Relaxed structures from a DFT study of these cases:
- tricarbonyl(trimethylenemethane)ruthenium adsorbed on a full inhibitor layer of pinacolborane (bound by HBpin → BC6H12O2* + ½ H2; 2.5 per nm²) on bare Ru(0001)
- the reaction Ru(tmm)(CO)3 → C7H5O3Ru* + H* (by C-H scission; Ru(tmm)(CO)3 = tricarbonyl(trimethylenemethane)ruthenium) at a full inhibitor layer of pinacolborane (bound by HBpin → BC6H12O2* + ½ H2; 2.5 per nm²) on bare Ru(0001)
- the reaction Ru(tmm)(CO)3 → Ru(tmm)(CO)2* + CO* (Ru(tmm)(CO)3 = tricarbonyl(trimethylenemethane)ruthenium) at a full inhibitor layer of pinacolborane (bound by HBpin → BC6H12O2* + ½ H2; 2.5 per nm²) on bare Ru(0001)
- the reaction [C6H12BO2]* + Ru(tmm)(CO)3 → [C6H12BO2]Ru(tmm)(CO)2* + CO (Ru(tmm)(CO)3 = tricarbonyl(trimethylenemethane)ruthenium) at a full inhibitor layer of pinacolborane (bound by HBpin → BC6H12O2* + ½ H2; 2.5 per nm²) on bare Ru(0001)
- tricarbonyl(trimethylenemethane)ruthenium adsorbed on a full inhibitor layer of pinacolborane (bound by HBpin → BC6H12O2* + ½ H2; 2.5 per nm²), less one molecule per cell, on bare Ru(0001)
- the reaction Ru(tmm)(CO)3 → Ru(tmm)(CO)2* + CO* (Ru(tmm)(CO)3 = tricarbonyl(trimethylenemethane)ruthenium) at a full inhibitor layer of pinacolborane (bound by HBpin → BC6H12O2* + ½ H2; 2.5 per nm²), less one molecule per cell, on bare Ru(0001)

They can include metastable forms and reference structures, such as a clean host or a free molecule. Learned potentials proposed many of the starting structures, and made any amorphous part.

A slab (B4C31H54O11Ru101), relaxed in r2SCAN+rVV10 with the first 50 atoms held:
201
Lattice="13.485 0 0 -6.7425 11.6784 0 0 0 30" pbc="T T F"
Ru 0 1.557 6
Ru 2.697 1.557 6
Ru 5.394 1.557 6
Ru 8.091 1.557 6
Ru 10.788 1.557 6
Ru -1.349 3.893 6
Ru 1.348 3.893 6
Ru 4.045 3.893 6
Ru 6.742 3.893 6
Ru 9.439 3.893 6
Ru -2.697 6.229 6
Ru 0 6.229 6
Ru 2.697 6.229 6
Ru 5.394 6.229 6
Ru 8.091 6.229 6
Ru -4.046 8.564 6
Ru -1.349 8.564 6
Ru 1.348 8.564 6
Ru 4.045 8.564 6
Ru 6.742 8.564 6
Ru -5.394 10.9 6
Ru -2.697 10.9 6
Ru 0 10.9 6
Ru 2.697 10.9 6
Ru 5.394 10.9 6
Ru 1.348 0.779 8.126
Ru 4.045 0.779 8.126
Ru 6.742 0.779 8.126
Ru 9.439 0.779 8.126
Ru 12.136 0.779 8.126
Ru 0 3.114 8.126
Ru 2.697 3.114 8.126
Ru 5.394 3.114 8.126
Ru 8.091 3.114 8.126
Ru 10.788 3.114 8.126
Ru -1.349 5.45 8.126
Ru 1.348 5.45 8.126
Ru 4.045 5.45 8.126
Ru 6.742 5.45 8.126
Ru 9.439 5.45 8.126
Ru -2.697 7.786 8.126
Ru 0 7.786 8.126
Ru 2.697 7.786 8.126
Ru 5.394 7.786 8.126
Ru 8.091 7.786 8.126
Ru -4.046 10.121 8.126
Ru -1.349 10.121 8.126
Ru 1.348 10.121 8.126
Ru 4.045 10.121 8.126
Ru 6.742 10.121 8.126
Ru 2.703 1.563 10.219
Ru 5.39 1.56 10.249
Ru 4.041 3.891 10.242
Ru 9.44 3.891 10.24
Ru -2.675 6.244 10.238
Ru 0.001 6.222 10.235
Ru -1.342 8.566 10.238
Ru 1.345 8.567 10.237
Ru 6.737 8.557 10.248
Ru -2.704 10.916 10.245
Ru 0.001 1.553 10.272
Ru 8.086 1.554 10.258
Ru 10.783 1.555 10.257
Ru -1.359 3.906 10.258
Ru 1.35 3.885 10.266
Ru 6.739 3.898 10.252
Ru 2.687 6.231 10.258
Ru 5.39 6.23 10.263
Ru 8.094 6.222 10.255
Ru -4.049 8.555 10.254
Ru 4.047 8.563 10.269
Ru -5.402 10.911 10.26
Ru 0.002 10.899 10.256
Ru 2.69 10.898 10.255
Ru 5.397 10.903 10.265
Ru 4.024 0.795 12.295
Ru 6.74 0.791 12.294
Ru 9.397 0.792 12.295
Ru 12.104 0.799 12.335
Ru -0.002 3.112 12.294
Ru 2.701 3.094 12.298
Ru 5.372 3.097 12.3
Ru 8.106 3.078 12.292
Ru 10.761 3.119 12.292
Ru -1.395 5.439 12.343
Ru 1.401 5.425 12.34
Ru 4.042 5.443 12.288
Ru 6.72 5.45 12.337
Ru -2.732 7.784 12.285
Ru 2.727 7.788 12.293
Ru 5.372 7.779 12.295
Ru 8.104 7.796 12.297
Ru -4.062 10.125 12.278
Ru -1.379 10.147 12.307
Ru 1.363 10.134 12.31
Ru 4.029 10.103 12.316
Ru 6.774 10.064 12.323
Ru 1.328 0.78 12.372
Ru 9.43 5.441 12.351
Ru 0.018 7.828 12.455
B 0.251 0.109 14.09
B 0.085 6.506 14.069
B 8.629 5.148 14.267
B -0.283 8.86 14.257
O -1.574 9.467 14.393
H 4.65 9.897 14.402
H -0.293 3.36 14.462
O 7.256 5.465 14.506
O 12.559 0.703 14.639
O 1.324 6.008 14.563
H 3.434 11.209 14.677
H 5.492 3.47 14.753
O -0.957 5.984 14.851
O -6.113 10.723 14.916
H 7.041 0.031 14.985
H 7.127 2.806 14.968
H 1.764 3.385 14.994
H 4.797 0.386 15.096
C 4.219 10.604 15.142
H -1.879 3.566 15.238
H -3.474 11.181 15.209
C 6.351 3.414 15.441
C -0.801 3.639 15.399
O 0.411 9.084 15.439
O 9.169 4.672 15.45
H 4.886 5.671 15.635
H 5.946 8.73 15.749
C -1.77 9.993 15.744
C -2.495 11.318 15.677
C 5.293 11.515 15.709
C 1.971 4.046 15.839
H 3.025 4.328 15.787
C 6.835 4.817 15.751
C -0.433 5.037 15.834
C 1.117 5.298 15.823
H -3.585 8.888 15.875
H 3.752 9.986 15.912
C 0.372 11.403 16.035
H -0.492 2.908 16.144
C 6.582 10.751 16.138
H 10.6 1.296 16.332
H 6.014 2.913 16.349
C 5.716 5.642 16.347
C -0.294 10.053 16.267
H 1.432 11.321 16.283
H -2.175 7.962 16.389
C -2.643 8.948 16.426
C 8.192 4.828 16.519
H 6.027 6.666 16.54
H 8.359 6.978 16.466
C 6.345 9.321 16.574
H 4.081 0.024 16.687
H 6.669 0.503 16.659
H 2.65 6.468 16.748
C 11.408 0.712 16.778
H 0.871 0.847 16.832
H 1.799 3.491 16.765
H 1.055 7.212 16.832
C 1.588 6.265 16.901
H 7.291 8.879 16.887
H 8.328 2.72 16.985
H -2.19 5.162 17.016
H 12.118 1.398 17.235
C -1.123 5.334 17.153
C 8.464 6.168 17.189
C -6.067 11.503 17.165
H 5.365 5.193 17.28
H -5.109 10.992 17.275
H 5.65 9.276 17.417
H 3.903 2.891 17.508
C 8.37 3.682 17.495
H -0.969 6.365 17.469
H -2.857 9.214 17.463
H 10.983 0.083 17.565
H 9.486 6.182 17.568
C -0.145 9.647 17.721
H -0.758 4.667 17.937
H 1.448 5.839 17.897
H -0.521 8.641 17.903
H 5.005 1.508 18.004
H 9.341 3.767 17.986
H 7.784 6.344 18.025
H 0.909 9.68 18.003
H -6.561 11.533 18.138
C 4.434 2.379 18.301
H 7.593 3.707 18.265
H -0.694 10.339 18.366
O 0.438 2.611 19.044
H 3.441 4.711 19.134
C 4.871 3.112 19.448
C 1.481 2.37 19.452
C 3.987 4.148 19.882
O -3.508 10.687 19.878
C 3.205 0.145 20.013
H 6.022 1.442 20.217
Ru 3.227 2.051 20.156
C 5.432 2.309 20.489
H 4.201 4.664 20.809
H 5.677 2.775 21.435
C 2.727 2.185 21.999
O 2.473 2.285 23.109

A slab (B4C31H54O11Ru101), relaxed in r2SCAN+rVV10 with the first 50 atoms held:
201
Lattice="13.485 0 0 -6.7425 11.6784 0 0 0 30" pbc="T T F"
Ru 0 1.557 6
Ru 2.697 1.557 6
Ru 5.394 1.557 6
Ru 8.091 1.557 6
Ru 10.788 1.557 6
Ru -1.349 3.893 6
Ru 1.348 3.893 6
Ru 4.045 3.893 6
Ru 6.742 3.893 6
Ru 9.439 3.893 6
Ru -2.697 6.229 6
Ru 0 6.229 6
Ru 2.697 6.229 6
Ru 5.394 6.229 6
Ru 8.091 6.229 6
Ru -4.046 8.564 6
Ru -1.349 8.564 6
Ru 1.348 8.564 6
Ru 4.045 8.564 6
Ru 6.742 8.564 6
Ru -5.394 10.9 6
Ru -2.697 10.9 6
Ru 0 10.9 6
Ru 2.697 10.9 6
Ru 5.394 10.9 6
Ru 1.348 0.779 8.126
Ru 4.045 0.779 8.126
Ru 6.742 0.779 8.126
Ru 9.439 0.779 8.126
Ru 12.136 0.779 8.126
Ru 0 3.114 8.126
Ru 2.697 3.114 8.126
Ru 5.394 3.114 8.126
Ru 8.091 3.114 8.126
Ru 10.788 3.114 8.126
Ru -1.349 5.45 8.126
Ru 1.348 5.45 8.126
Ru 4.045 5.45 8.126
Ru 6.742 5.45 8.126
Ru 9.439 5.45 8.126
Ru -2.697 7.786 8.126
Ru 0 7.786 8.126
Ru 2.697 7.786 8.126
Ru 5.394 7.786 8.126
Ru 8.091 7.786 8.126
Ru -4.046 10.121 8.126
Ru -1.349 10.121 8.126
Ru 1.348 10.121 8.126
Ru 4.045 10.121 8.126
Ru 6.742 10.121 8.126
Ru 4.041 3.893 10.239
Ru 6.736 3.897 10.248
Ru 9.442 3.892 10.234
Ru 0.003 6.222 10.243
Ru -1.337 8.568 10.238
Ru 1.342 8.566 10.237
Ru 6.739 8.554 10.23
Ru -5.387 10.909 10.218
Ru -2.691 10.912 10.242
Ru 5.402 10.892 10.243
Ru -0.005 1.551 10.268
Ru 2.694 1.564 10.258
Ru 5.388 1.565 10.25
Ru 8.087 1.559 10.267
Ru 10.789 1.557 10.259
Ru -1.359 3.905 10.259
Ru 1.347 3.895 10.259
Ru -2.674 6.242 10.252
Ru 2.685 6.23 10.264
Ru 5.381 6.229 10.262
Ru 8.094 6.223 10.255
Ru -4.054 8.557 10.25
Ru 4.047 8.57 10.279
Ru 0.001 10.898 10.263
Ru 2.688 10.894 10.267
Ru 1.356 0.791 12.299
Ru 4.038 0.8 12.298
Ru 6.741 0.796 12.304
Ru 9.399 0.793 12.296
Ru 12.147 0.787 12.303
Ru -0.008 3.085 12.291
Ru 2.704 3.094 12.303
Ru 5.375 3.093 12.298
Ru 8.093 3.084 12.295
Ru 10.774 3.104 12.302
Ru 1.399 5.424 12.346
Ru 6.721 5.448 12.319
Ru 9.431 5.441 12.346
Ru 4.044 5.454 12.292
Ru -2.722 7.798 12.29
Ru 2.719 7.793 12.301
Ru 5.378 7.776 12.303
Ru 8.097 7.807 12.298
Ru -4.094 10.14 12.268
Ru -1.375 10.144 12.309
Ru 1.35 10.135 12.315
Ru 4.03 10.135 12.331
Ru 6.772 10.092 12.341
Ru -1.394 5.424 12.352
Ru 0.021 7.819 12.476
B 0.036 6.447 14.059
B 8.68 5.239 14.297
B -0.51 8.714 14.291
O -1.845 9.258 14.302
B 5.975 10.244 14.251
O 7.267 5.138 14.405
O 4.706 10.887 14.387
O 1.24 5.912 14.585
H -0.793 3.192 14.683
H 1.324 3.218 14.781
O -1.052 5.926 14.779
H 4.232 0.094 15.062
H -3.976 10.776 15.069
H -0.192 11.52 15.053
H 5.837 7.151 15.247
H 2.537 9.694 15.218
H 4.788 4.98 15.415
H 9.379 0.478 15.465
H 11.221 3.762 15.475
H 2.74 3.922 15.549
O 6.443 9.925 15.508
C -1.183 3.66 15.594
O 9.2 5.201 15.577
H -3.941 8.459 15.576
O 0.025 8.908 15.555
C -3.03 10.967 15.588
H 7.958 2.83 15.702
C 1.663 3.775 15.659
H 3.904 8.681 15.683
C -2.214 9.697 15.66
H -0.295 0.866 15.792
H 5.703 3.509 15.766
C 0.977 5.118 15.787
C 6.852 5.351 15.786
H 7.496 7.428 15.767
C 4.272 10.817 15.792
H 10.885 1.295 15.868
C -0.602 5.033 15.85
C 3.369 9.604 15.921
C 5.59 4.561 16.032
C 6.602 6.834 15.962
C 10.274 0.422 16.091
C -0.19 11.225 16.108
H -2.519 7.616 16.183
C -3.058 8.561 16.212
C -0.802 9.845 16.307
H -0.973 3.001 16.438
H 0.844 11.196 16.45
H 1.473 3.163 16.544
C 8.132 4.841 16.51
C 5.657 10.652 16.495
H -3.277 11.3 16.601
H 6.025 0.311 16.682
C 13.123 0.294 16.721
C 8.162 3.325 16.656
H 2.688 5.977 16.735
C 1.612 5.924 16.915
H 1.223 6.942 16.936
H 2.955 9.526 16.929
H 9.157 3.026 16.988
H 6.249 7.053 16.97
H 0.655 0.078 17.055
H 9.967 0.457 17.14
H 5.299 4.639 17.083
H -2.28 5.549 17.051
C -1.195 5.561 17.145
H -3.387 8.773 17.231
H -0.866 6.576 17.348
H 7.432 2.981 17.394
H 12.626 0.901 17.481
H 4.433 1.422 17.461
H 3.541 3.02 17.47
H 5.157 8.872 17.626
H 8.562 6.588 17.71
C 8.394 5.52 17.839
C -0.763 9.473 17.776
C 5.609 9.85 17.779
H 1.44 5.449 17.884
H -1.105 8.455 17.95
C 4.06 2.26 18.035
H -0.905 4.923 17.983
H 0.257 9.571 18.152
H 6.624 9.709 18.155
H 9.274 5.083 18.313
H -1.407 10.146 18.349
H 7.543 5.375 18.511
H 5.033 10.386 18.537
C 4.739 2.637 19.235
O 0.289 2.825 19.173
O -4.271 10.444 19.227
H 5.668 0.694 19.477
C 1.302 2.376 19.468
H 3.573 4.452 19.458
C -4.079 11.54 19.498
Ru 3.021 1.688 19.931
C 5.264 1.551 20.002
C 4.09 3.663 19.991
H 5.685 1.755 20.978
H 4.48 3.921 20.968
C 2.708 1.532 21.814
O 2.557 1.461 22.945

A slab (B4C24H48O8Ru100), relaxed in r2SCAN+rVV10 with the first 50 atoms held:
184
Lattice="13.485 0 0 -6.7425 11.6784 0 0 0 25" pbc="T T F"
Ru 0 1.557 6
Ru 2.697 1.557 6
Ru 5.394 1.557 6
Ru 8.091 1.557 6
Ru 10.788 1.557 6
Ru -1.349 3.893 6
Ru 1.348 3.893 6
Ru 4.045 3.893 6
Ru 6.742 3.893 6
Ru 9.439 3.893 6
Ru -2.697 6.229 6
Ru 0 6.229 6
Ru 2.697 6.229 6
Ru 5.394 6.229 6
Ru 8.091 6.229 6
Ru -4.046 8.564 6
Ru -1.349 8.564 6
Ru 1.348 8.564 6
Ru 4.045 8.564 6
Ru 6.742 8.564 6
Ru -5.394 10.9 6
Ru -2.697 10.9 6
Ru 0 10.9 6
Ru 2.697 10.9 6
Ru 5.394 10.9 6
Ru 1.348 0.779 8.126
Ru 4.045 0.779 8.126
Ru 6.742 0.779 8.126
Ru 9.439 0.779 8.126
Ru 12.136 0.779 8.126
Ru 0 3.114 8.126
Ru 2.697 3.114 8.126
Ru 5.394 3.114 8.126
Ru 8.091 3.114 8.126
Ru 10.788 3.114 8.126
Ru -1.349 5.45 8.126
Ru 1.348 5.45 8.126
Ru 4.045 5.45 8.126
Ru 6.742 5.45 8.126
Ru 9.439 5.45 8.126
Ru -2.697 7.786 8.126
Ru 0 7.786 8.126
Ru 2.697 7.786 8.126
Ru 5.394 7.786 8.126
Ru 8.091 7.786 8.126
Ru -4.046 10.121 8.126
Ru -1.349 10.121 8.126
Ru 1.348 10.121 8.126
Ru 4.045 10.121 8.126
Ru 6.742 10.121 8.126
Ru 8.092 1.543 10.225
Ru 2.703 1.563 10.222
Ru 4.048 3.894 10.243
Ru 6.749 3.894 10.249
Ru 9.436 3.888 10.243
Ru -0.005 6.229 10.232
Ru -1.349 8.563 10.245
Ru 1.338 8.566 10.247
Ru 6.739 8.565 10.242
Ru -2.705 10.911 10.245
Ru 0.002 1.554 10.267
Ru 5.396 1.567 10.257
Ru 10.776 1.552 10.256
Ru -1.347 3.903 10.262
Ru 1.346 3.884 10.26
Ru -2.682 6.243 10.265
Ru 2.688 6.23 10.254
Ru 5.396 6.237 10.26
Ru 8.083 6.227 10.261
Ru -4.049 8.56 10.256
Ru 4.046 8.564 10.267
Ru -5.4 10.906 10.254
Ru 0 10.888 10.253
Ru 2.693 10.898 10.25
Ru 5.4 10.903 10.258
Ru 3.99 0.802 12.284
Ru 6.744 0.796 12.306
Ru 9.42 0.788 12.289
Ru 12.105 0.789 12.341
Ru 0 3.112 12.296
Ru 2.709 3.101 12.292
Ru 5.369 3.112 12.293
Ru 8.115 3.118 12.334
Ru 10.781 3.13 12.291
Ru 1.379 5.439 12.326
Ru -1.389 5.451 12.322
Ru 4.044 5.451 12.279
Ru 6.722 5.464 12.343
Ru 9.479 5.455 12.3
Ru -2.737 7.78 12.299
Ru 2.733 7.792 12.295
Ru 5.382 7.793 12.299
Ru 8.105 7.8 12.303
Ru -4.06 10.122 12.293
Ru -1.38 10.142 12.307
Ru 1.389 10.12 12.31
Ru 4.031 10.113 12.308
Ru 6.77 10.079 12.31
Ru 1.337 0.767 12.376
Ru -0.005 7.831 12.513
B 0.381 0.217 14.196
B 7.993 4.07 14.206
B 0.084 6.622 14.221
B -0.037 9.029 14.256
H 5.655 0.885 14.378
H 7.341 0.238 14.545
H -0.602 3.772 14.509
O 6.794 4.762 14.524
O 1.332 5.971 14.472
O -1.199 9.849 14.472
O 12.591 0.736 14.586
H 5.214 9.753 14.731
H 3.754 10.78 14.685
H 1.552 3.291 14.984
H 8.897 6.827 14.99
C 6.379 0.4 15.057
O -5.871 11.119 15.238
H 3.048 4.15 15.32
O 8.857 4.151 15.284
O -0.776 6.319 15.273
H 6.756 7.297 15.328
C 4.596 10.448 15.311
O 0.779 9.181 15.375
H -2.939 11.577 15.536
H -1.944 4.022 15.618
C -0.855 3.952 15.565
H 5.19 6.559 15.646
C -0.952 10.78 15.577
C 2.031 3.982 15.682
C 1.314 5.31 15.777
C 5.385 11.664 15.768
H 6.561 1.109 15.867
C 6.835 5.218 15.914
H 10.401 1.233 15.969
H -3.297 6.246 16.027
C 9.113 6.431 15.987
C 6.229 6.599 15.982
H -0.517 3.092 16.136
C -0.22 5.23 16.067
C 8.364 5.131 16.244
H 4.168 9.903 16.156
C -2.291 11.043 16.237
H 4.988 4.198 16.255
H 3.086 6.368 16.313
C 0.089 9.957 16.398
C 6.758 11.282 16.402
H 1.712 11.391 16.423
H 6.457 9.153 16.526
H -2.792 10.115 16.51
C 11.232 0.888 16.591
H 6.41 3.214 16.614
H 0.665 1.645 16.699
H 2.088 3.511 16.667
C 5.989 4.217 16.687
C 2.071 6.256 16.697
H 1.609 7.243 16.7
H 8.857 7.195 16.727
H -1.257 8.316 16.835
H 11.75 1.763 16.972
H 6.253 6.973 17.008
C 1.131 10.789 17.119
H -2.163 11.662 17.13
C 6.744 9.978 17.17
C 0.628 0.708 17.251
H 10.821 0.331 17.437
C -0.582 8.992 17.361
H 1.653 0.425 17.498
C -0.584 5.427 17.527
C 8.675 4.61 17.635
H -1.669 5.418 17.634
H 7.743 9.776 17.564
H 1.817 10.123 17.647
H 5.909 4.492 17.741
H 2.124 5.865 17.715
H 8.259 3.616 17.795
H 9.758 4.545 17.755
H -0.207 6.364 17.926
H 0.184 8.399 17.86
H 0.663 11.449 17.854
H 6.047 10.034 18.011
H -0.177 4.604 18.121
H -1.14 9.533 18.128
H 0.074 0.857 18.18
H 8.287 5.286 18.4

A slab (B4C31H54O11Ru101), relaxed in r2SCAN+rVV10 with the first 50 atoms held:
201
Lattice="13.485 0 0 -6.7425 11.6784 0 0 0 30" pbc="T T F"
Ru 0 1.557 6
Ru 2.697 1.557 6
Ru 5.394 1.557 6
Ru 8.091 1.557 6
Ru 10.788 1.557 6
Ru -1.349 3.893 6
Ru 1.348 3.893 6
Ru 4.045 3.893 6
Ru 6.742 3.893 6
Ru 9.439 3.893 6
Ru -2.697 6.229 6
Ru 0 6.229 6
Ru 2.697 6.229 6
Ru 5.394 6.229 6
Ru 8.091 6.229 6
Ru -4.046 8.564 6
Ru -1.349 8.564 6
Ru 1.348 8.564 6
Ru 4.045 8.564 6
Ru 6.742 8.564 6
Ru -5.394 10.9 6
Ru -2.697 10.9 6
Ru 0 10.9 6
Ru 2.697 10.9 6
Ru 5.394 10.9 6
Ru 1.348 0.779 8.126
Ru 4.045 0.779 8.126
Ru 6.742 0.779 8.126
Ru 9.439 0.779 8.126
Ru 12.136 0.779 8.126
Ru 0 3.114 8.126
Ru 2.697 3.114 8.126
Ru 5.394 3.114 8.126
Ru 8.091 3.114 8.126
Ru 10.788 3.114 8.126
Ru -1.349 5.45 8.126
Ru 1.348 5.45 8.126
Ru 4.045 5.45 8.126
Ru 6.742 5.45 8.126
Ru 9.439 5.45 8.126
Ru -2.697 7.786 8.126
Ru 0 7.786 8.126
Ru 2.697 7.786 8.126
Ru 5.394 7.786 8.126
Ru 8.091 7.786 8.126
Ru -4.046 10.121 8.126
Ru -1.349 10.121 8.126
Ru 1.348 10.121 8.126
Ru 4.045 10.121 8.126
Ru 6.742 10.121 8.126
Ru 2.706 1.56 10.232
Ru 8.088 1.561 10.244
Ru 10.776 1.556 10.249
Ru 9.443 3.889 10.213
Ru -2.69 6.224 10.231
Ru 0 6.222 10.224
Ru -4.054 8.562 10.198
Ru -1.332 8.568 10.231
Ru 1.339 8.557 10.247
Ru 6.738 8.568 10.245
Ru 0.006 10.894 10.249
Ru 2.692 10.896 10.243
Ru 0.011 1.551 10.27
Ru 5.39 1.567 10.272
Ru -1.352 3.895 10.257
Ru 1.355 3.879 10.266
Ru 4.044 3.887 10.264
Ru 6.748 3.892 10.262
Ru 2.691 6.231 10.255
Ru 5.392 6.232 10.258
Ru 8.096 6.221 10.256
Ru 4.046 8.562 10.265
Ru -5.401 10.912 10.27
Ru -2.7 10.916 10.263
Ru 5.402 10.903 10.258
Ru 3.992 0.783 12.298
Ru 6.75 0.775 12.305
Ru 9.422 0.789 12.271
Ru 12.098 0.803 12.311
Ru -0.004 3.114 12.291
Ru 2.696 3.087 12.3
Ru 10.752 3.145 12.276
Ru -1.38 5.438 12.293
Ru 1.389 5.426 12.326
Ru 4.061 5.458 12.29
Ru 6.723 5.469 12.298
Ru -2.726 7.794 12.29
Ru 2.746 7.782 12.297
Ru 5.387 7.771 12.295
Ru -4.053 10.145 12.324
Ru 1.384 10.108 12.288
Ru 4.044 10.108 12.311
Ru 6.735 10.114 12.303
Ru -1.325 10.161 12.306
Ru 1.32 0.768 12.418
Ru 5.38 3.14 12.355
Ru 8.082 3.109 12.362
Ru 9.434 5.468 12.376
Ru 8.084 7.795 12.361
Ru 0.047 7.792 12.549
H -1.446 7.631 13.44
C -3.894 8.476 13.802
B 0.208 6.544 14.215
H -3.875 9.531 14.244
B 0.27 0.283 14.255
H 6.28 0.698 14.275
H -0.694 3.777 14.286
B 0.158 8.923 14.284
B 7.473 3.1 14.402
C 9.179 6.135 14.442
O -0.954 9.808 14.445
H 3.639 10.851 14.368
O 12.446 0.837 14.482
O 1.405 5.861 14.522
H 1.118 11.456 14.526
C 8.806 7.558 14.57
H 5.111 9.84 14.676
O 6.142 3.142 14.849
H -3.272 5.949 14.754
H 1.366 3.127 14.858
H 8.501 5.456 14.943
C 6.941 0.15 14.989
C 4.403 10.55 15.117
H 2.901 3.895 15.222
O -0.757 6.234 15.168
C -0.986 3.886 15.346
H 7.582 9.099 15.345
H -2.073 4.007 15.357
H 6.556 5.642 15.412
O 0.908 8.953 15.445
O -6.122 11.249 15.39
H 4.353 0.273 15.465
O 8.326 3.153 15.493
H 4.854 5.257 15.521
H 6.876 7.467 15.5
C 7.795 8.047 15.507
C 11.838 0.13 15.622
H 10.021 1.281 15.614
C 1.882 3.752 15.59
C -0.64 10.708 15.552
H 7.216 0.893 15.724
C 1.239 5.104 15.774
H -0.723 2.967 15.853
H 3.855 10.034 15.906
C -0.317 5.094 15.955
C 5.81 5.164 16.043
C -1.949 11.188 16.114
C 6.125 3.693 16.215
H -2.643 10.353 16.175
C 10.834 1.027 16.301
C 0.194 9.747 16.446
C 6.36 11.473 16.447
H 1.926 3.213 16.538
H 3.02 6.01 16.539
H 0.326 1.823 16.731
H 11.267 1.956 16.66
H 4.072 3.32 16.706
C 7.583 3.396 16.724
H -1.387 8.27 16.651
H 8.316 5.439 16.835
C 1.971 5.924 16.822
H 5.935 9.355 16.757
H 1.879 11.069 16.759
H 1.557 6.931 16.878
H 5.122 1.947 17.021
H 5.754 5.694 16.996
C 5.057 3.029 17.053
H -1.834 11.597 17.118
H 10.415 0.496 17.158
C 0.147 0.925 17.314
C -0.689 8.831 17.272
C 6.147 10.257 17.322
C 1.23 10.407 17.327
H 7.075 1.353 17.404
C 8.261 4.54 17.449
C -0.798 5.242 17.385
H -1.888 5.305 17.386
Ru 8.82 7.745 17.445
H 1.098 0.606 17.742
H 8.733 1.88 17.707
C 7.693 2.201 17.671
H 9.277 4.242 17.716
H 1.913 5.449 17.803
H -0.06 8.131 17.82
C -4.075 9.466 17.765
H 1.844 9.63 17.788
H -0.408 6.129 17.875
H 7.016 10.078 17.947
H -0.507 4.365 17.969
H -1.259 9.407 18.002
H 5.299 10.453 17.984
H -0.539 1.154 18.131
H 5.155 3.354 18.092
H 0.753 10.975 18.127
O -3.964 10.508 18.281
H 7.726 4.79 18.365
C 7.209 7.422 18.363
H 7.4 2.503 18.678
C -3.545 7.172 18.86
O 6.295 7.499 19.072
O -2.84 6.788 19.687
